Simulation summary

PBE predicts that a neutral F interstitial in GeSi5N8 (Pm) (28-atom cell, from the pure elements) (remark: doubtful: the run may have ended in a false, metastable or unconverged electronic or spin state) has a defect formation energy of -0.1 eV.
PBEsol predicts that neutral V$_{\mathrm{N}}$ (site 4 of 4) in rhombohedral Al1 In5 N6 (R3, #146) (24-atom cell, μ$_{i}$ = μ$_{i}$(pure element)) has a defect formation energy of 1.5 eV.
PBE+D3(BJ) predicts that neutral In$_{\mathrm{Se}}$ (site 1 of 2) in epsilon-indium monoselenide (P$\bar{6}$m2, #187) (In-rich chemical potentials, 32 atoms per supercell, biaxial ε$_{∥}$ = -2% in (0001)) has a defect formation energy of 1.5 eV.
LAK gives neutral V$_{\mathrm{In}}$ in L12 Ag$_{3}$In (Pm$\bar{3}$m, #221) (32-atom simulation cell, In-rich chemical potentials) (remark: doubtful: it includes the strain energy of another functional's geometry) a defect formation energy of -0.7 eV.
PET-MAD-S 1.6 (machine-learned potential) predicts that neutral Al$_{\mathrm{Ga}}$ in tetragonal Al3 Ga2 In2 P7 (I$\bar{4}$m2, #119) (28-atom cell, μ$_{i}$ = μ$_{i}$(pure element)) has a defect formation energy of -0.4 eV.
r2SCAN predicts that neutral V$_{\mathrm{O}}$ (5-fold site) in tetragonal Ba2 Cu1 Hg1 O4 (P4/mmm, #123) (32-atom cell, μ$_{i}$ = μ$_{i}$(pure element)) has a defect formation energy of 2.3 eV.
r2SCAN predicts that a neutral Pt vacancy (site 2 of 3) in IrPt7 (Cmmm) (32-atom cell, Pt-rich) (remark: doubtful: it includes the strain energy of another functional's geometry) has a defect formation energy of 0.5 eV.
PET-MAD-S 1.6 (machine-learned potential) predicts that neutral V$_{\mathrm{Mo}}$ (12-fold site) in tetragonal As4 Mo5 (I4/m, #87) (27-atom simulation cell, Mo-rich chemical potentials) has a defect formation energy of 1.7 eV.